Crystal & Symmetry & System & Functional & Remark & Elastic modulus C44 [GPa] & Poisson's ratio from the Hill-averaged bulk and shear moduli & v_L (polycrystal) [km/s] & Shear sound speed (polycrystalline) [km/s] & Debye temperature from elastic wave velocities [K] \\
\hline
Sn₃FeNi₁₂ & P4/mmm, no. 123 & - & MACE-MPA-0 (machine-learned potential) & - & 107.9 & 0.298 & 5.554 & 2.978 & 427.5 \\
Ru₃RhNiAl₅ & P4mm, no. 99 & - & DFT (PBEsol) & - & 119.3 & 0.272 & 6.782 & 3.795 & 536.2 \\
MgCoNi₃O₈ & R-3m, no. 166 & - & CHGNet 0.3.0 (machine-learned potential) & - & 24.37 & 0.282 & 5.236 & 2.883 & 433.8 \\
CsMgP & P4/nmm, no. 129 & - & MACE-MPA-0 (machine-learned potential) & - & 12.21 & 0.245 & 3.580 & 2.081 & 221.2 \\
Pd5PbAs & P4/mmm & - & PET-MAD-S 1.6 (machine-learned potential) & - & 44.77 & 0.348 & 4.001 & 1.930 & 252.4 \\
K2AgF3 & P-3m1 & - & PET-MAD-S 1.6+D3(BJ) (machine-learned potential) & - & 12.29 & 0.387 & 3.978 & 1.707 & 223.4 \\
Pd₃Al & Pm-3m, no. 221 & - & DFT (PBEsol) & - & 96.41 & 0.350 & 5.236 & 2.512 & 346.8 \\
TaTcIrAl & P4₂/mmc, no. 131 & - & PET-OMAD-S (machine-learned potential) & - & 127.0 & 0.282 & 5.432 & 2.992 & 405.5 \\
Fe₆NO & R-3, no. 148 & - & SevenNet-l3i5 (machine-learned potential) & - & 67.25 & 0.411 & 7.940 & 3.090 & 484.5 \\
RbLi₂SbCl₆ & R-3, no. 148 & - & SevenNet-l3i5 (machine-learned potential) & - & 4.60 & 0.294 & 3.051 & 1.647 & 175.5 \\
tetragonal yttrium disilicide & - & - & PET-OMat-S (machine-learned potential) & - & 21.28 & 0.368 & 5.229 & 2.386 & 298.6 \\
CsHgAs₃O₆ & R3, no. 146 & - & MACE-MPA-0 (machine-learned potential) & - & 4.84 & 0.414 & 2.522 & 0.965 & 117.2 \\
Y5LiIn4 & P4/mmm & - & PET-OMat-S (machine-learned potential) & - & 41.54 & 0.317 & 3.690 & 1.911 & 214.1 \\
Nb3Ru2Mo2 & R-3m & - & PET-OMAD-S (machine-learned potential) & - & 74.73 & 0.351 & 5.656 & 2.711 & 363.2 \\
SrCoSb & P63/mmc & on the lattice of SrPdSb & HSE06 hybrid DFT & doubtful & 22.61 & 0.272 & 3.885 & 2.173 & 238.5 \\
SrMg₂Au₂Si₂ & R-3m, no. 166 & - & PET-MAD-S 1.6 (machine-learned potential) & - & 31.57 & 0.259 & 4.290 & 2.447 & 294.6 \\